Task: estimate the PBEsol on rescaled r2SCAN geometries result for the V_Hf–I complex in cubic hafnium mononitride in #225 (I next to 6 N and 12 Hf, including the vacancy's formation, I taken from HI with release of H2, removed Hf referred to the pure element) (remark: not checked against measurements).
Answer: dissolution energy neglecting zero-point vibrations 9.07 eV and solution energy with zero-point vibrational energy (ZPVE) evaluated at the r2SCAN level 9.08 eV

Q: What does DD-PBE0 on r2SCAN geometries give for amorphous Si₃N₄ with one added Ta atom (charge +3, Fermi level at mid-gap, mean over cells' lowest sites) (remark: not checked against measurements; a learned potential made the glass; the guest binds to a flaw of the glass in some cells)?
A: The solution energy relative to a free tantalum atom is -4.88 eV.

Task: estimate the r²SCAN result for aluminum-site iridium in cubic rhodium aluminide in #221 (remark: not checked against measurements).
Answer: solution energy of Ir relative to bulk Ir and bulk Al 3.42 eV

Task: estimate the r²SCAN result for interstitial Mo in Ta4N3 in I4/mmm (vacancy-ordered rock-salt structure) (remark: not checked against measurements; the ideal crystal is unstable in this method).
Answer: dissolution energy of Mo, referenced to bulk Mo 8.38 eV

Q: What does PBE0-D3(BJ) on r2SCAN+rVV10 geometries give for one Xe atom in amorphous SiO2 of ordinary density, built by bond switching (at one cell's lowest site, centred 3.22 Å from the nearest atom of the undisturbed glass, closest contact Xe to O 3.28 Å) (remark: not checked against measurements; the glass is a bond-switching model)?
A: The solution energy E_sol (gas-phase reference, negative = bound) is -0.38 eV.

Task: estimate the optB86b-vdW on r2SCAN geometries result for silicon-site titanium in cubic ruthenium monosilicide in #221 (remark: not checked against measurements).
Answer: solution energy of Ti relative to bulk Ti and bulk Si -0.88 eV

Task: estimate the PBEsol on r2SCAN geometries result for interstitial Li in Ta2C in P-3m1 (remark: not checked against measurements).
Answer: dissolution energy of Li, referenced to bulk Li 3.49 eV

Q: What does PBEsol on r2SCAN geometries give for interstitial Ga in Nb4N3 in I4/mmm (remark: not checked against measurements)?
A: The dissolution energy of Ga, referenced to bulk Ga is 3.56 eV.